YCu4Au in F-43m
functional: r2SCAN meta-GGA
enthalpy of formation: -0.34 eV atom⁻¹

AgI in I4/mmm
functional: HSE06+D3
net magnetization: 0.00 μB per atom

HfZrAgH3 in P4/nmm, (102) surface
functional: r2SCAN meta-GGA
surface energy σ: 1.52 J/m^2

Ti2InN in P63/mmc
functional: r2SCAN meta-GGA
mass density: 6.52 g/cm³
ΔE vs. competing phases: -52 meV atom⁻¹
E_coh per atom: 5.34 eV atom⁻¹
D(E_F): 0.55 per eV per atom
measured: density 6.54 g/cm³ (hexagonal, X-ray density)

ordered Ba₀.₅Sr₀.₅Bi₃ in Cm, H in an interstitial position
functional: r2SCAN+rVV10
remark: in a cell of 8 atoms
H–host binding energy for a single guest atom: -0.64 eV
effective volume of one added hydrogen atom: 4.2 Å3

Zr₈O₂N₇ in R3̄m
functional: r2SCAN meta-GGA
calculated VBM–CBM gap: 0.00 eV

Ca2HfP2Se in P-3m1
functional: rev-vdW-DF2
net magnetization: 0.00 μB per atom

(As₄S₄)(S₈)₄ in C222
functional: HSE06 hybrid DFT
calculated VBM–CBM gap: 2.62 eV

Tl₂Sc₆Sb₃Te₆ in P6₃/mcm
functional: r2SCAN meta-GGA
bulk modulus K: 36 GPa

AlPoI in Pnma
functional: r2SCAN+rVV10
mass density: 5.39 g/cm³
ΔE vs. competing phases: -35 meV atom⁻¹
E_coh per atom: 3.06 eV atom⁻¹

AgBi₄ReO₁₀ in P1̄, (011̄) surface
functional: r2SCAN meta-GGA
remark: perhaps lowered by a distortion
surface energy σ: 0.30 J/m^2

Li2Pt2Ga3Si in P-4m2
functional: r2SCAN meta-GGA
bulk modulus K: 125 GPa

LuAgTe₂ in P4̄2₁m
functional: r2SCAN+rVV10
mean atomic volume: 28.2 A^3/atom

LiSr₇Cu₂₄O₃₂ in Cmm2
functional: r2SCAN+U
mass density: 5.25 g/cm³
ΔE vs. competing phases: 46 meV atom⁻¹
D(E_F): 0.06 per eV per atom

Pt₈Al in P3̄1m
functional: r2SCAN meta-GGA
bulk modulus K: 260 GPa

Sr2Ni2GeP in P21, (201) surface, no spin
functional: r2SCAN meta-GGA
surface energy σ: 1.03 J/m^2

Hf2TiVTe2 in P4mm
functional: r2SCAN+D4
mean atomic volume: 22.9 A^3/atom

Mg3W2O10 in P42/mnm
functional: r2SCAN+U
net magnetization: 0.00 μB per atom

Y₇Ga₁₆Sb in Amm2
functional: r2SCAN meta-GGA
enthalpy of formation: -0.63 eV atom⁻¹

ZnBe₄PoTe₄ in R3m
functional: r2SCAN+rVV10
enthalpy of formation: -0.38 eV atom⁻¹

Zn2As2O7 in P21/c, neutral O vacancy
functional: r2SCAN meta-GGA
net moment change per monovacancy (ΔM_vac): 0.00 μ_B

ScHfN2 in R-3m
functional: r2SCAN meta-GGA
enthalpy of formation: -2.11 eV atom⁻¹

La₂NiCu₂ in Cmcm
functional: r2SCAN meta-GGA
enthalpy of formation: -0.21 eV atom⁻¹

Ni₂₀GaGe₂B₆ in Fm3̄m, (100) surface, spin polarisation off
functional: r2SCAN meta-GGA
surface energy σ: 2.28 J/m^2

Lu3Mg2GaGe2O12 in I41/a
functional: r2SCAN meta-GGA
mean atomic volume: 11.4 A^3/atom

Cu₂CdSiS₄ in I4̄2m, (001) surface
functional: r2SCAN+rVV10
remark: may be polar
surface energy σ: 1.49 J/m^2

Mn₁₅RuN₁₆ in Im3̄m
functional: r2SCAN meta-GGA
mass density: 6.48 g/cm³
ΔE vs. competing phases: 39 meV atom⁻¹
E_coh per atom: 4.62 eV atom⁻¹
D(E_F): 0.31 per eV per atom

NaLi₂Sc₄W₃Mo₂Co₂ in P4/mmm
functional: DFT (PBEsol)
remark: the magnetic order is undecided
net magnetization: 0.00 μB per atom

BaZr₄N₆ in P2/c
functional: revTPSS
calculated VBM–CBM gap: 1.65 eV

ZnBeGe2N4 in Pmn21
functional: HSE06 hybrid DFT
density of states effective mass for electrons m_de with the HSE06 hybrid functional: 0.28 m_e
HSE06 Fermi surface complexity factor for electrons: 1
effective mass m* of electrons along the axis of smallest mass from the HSE06 hybrid functional: 0.25 m_e
HSE06 electron effective mass along the heaviest direction: 0.32 m_e
smallest HSE06-calculated vertical energy difference between the electron band and the next band near the CB edge: 1.55 eV
assured HSE06 conduction-band complexity factor: 1

TaFeAl in Imma
functional: r2SCAN meta-GGA
calculated VBM–CBM gap: 0.00 eV

Na₂BaCu₄O₈ in Immm
functional: r2SCAN meta-GGA
shear modulus: 24 GPa
modulus of elasticity: 64 GPa